Calculated properties

Si(001)–SiO₂ interface subjected to a biaxial compression of 1.5%, added O atom (bonded to 2 Si at 1.61 to 1.62 Å with an angle of 157°; 4.1 Å into the amorphous SiO2 from the interface) at interstitial O (charge -1; spin moment 1 μB; 4.1 Å into the amorphous SiO2 from the interface) in a stack by PBEsol ΔSCF on HSE06 geometries (remark: atoms' shifts narrowly missed their lab check; one small model of the interface; includes a wider rearrangement of the stack; atoms move off their sites; a lower structure may be missing) → core-hole relaxation contribution to the O 1s chemical shift vs. the defect-free a-SiO₂ interior average -0.23 eV